Task: estimate the r2SCAN+SOC result for holes in rock-salt PbTe (Fm$\bar{3}$m, No. 225) (remark: The undoped crystal's own electrons and holes change the coefficient by 10 μV/K or more up to 10¹⁸ per cm³ at 300 K, up to 10¹⁹ at 600 K and up to 10²⁰ at 900 K, and the second set's often at heavier doping and lower temperature too. Those values hang on the gap, and on giving electrons and holes the same relaxation time. r2SCAN usually makes a gap too narrow. HSE06 gives these bands a gap of 0.19 eV).
Answer: Seebeck coefficient S at T = 600 K and doping concentration 1e+18 cm⁻³ 21 μV/K, Seebeck coefficient S at T = 600 K and doping concentration 1e+19 cm⁻³ 243 μV/K, Seebeck coefficient S at T = 600 K and doping concentration 1e+20 cm⁻³ 229 μV/K and Seebeck coefficient S at T = 600 K and doping concentration 1e+21 cm⁻³ 102 μV/K

Q: What does r2SCAN+SOC give for electrons in cubic CsPbCl3 (Pm-3m)?
A: The Seebeck coefficient S at T = 600 K and doping concentration 1e+18 cm⁻³ is -379 μV/K, the Seebeck coefficient S at T = 600 K and doping concentration 1e+19 cm⁻³ is -194 μV/K and the Seebeck coefficient S at T = 600 K and doping concentration 1e+20 cm⁻³ is -71 μV/K.

Task: estimate the HSE06+SOC result for mobile electrons in NaAlGe (P4/nmm, No. 129).
Answer: Seebeck coefficient S at T = 600 K and doping concentration 1e+18 cm⁻³ 49 μV/K, Seebeck coefficient S at T = 600 K and doping concentration 1e+19 cm⁻³ 48 μV/K, Seebeck coefficient S at T = 600 K and doping concentration 1e+20 cm⁻³ 35 μV/K and Seebeck coefficient S at T = 600 K and doping concentration 1e+21 cm⁻³ -51 μV/K

Q: What does HSE06+SOC give for electrons in Li2TiF6 (P42/mnm) (remark: The electrons are so heavy that they may hop rather than move in bands, which the calculation assumes)?
A: The Seebeck coefficient S at T = 600 K and doping concentration 1e+18 cm⁻³ is -929 μV/K, the Seebeck coefficient S at T = 600 K and doping concentration 1e+19 cm⁻³ is -730 μV/K, the Seebeck coefficient S at T = 600 K and doping concentration 1e+20 cm⁻³ is -532 μV/K and the Seebeck coefficient S at T = 600 K and doping concentration 1e+21 cm⁻³ is -333 μV/K.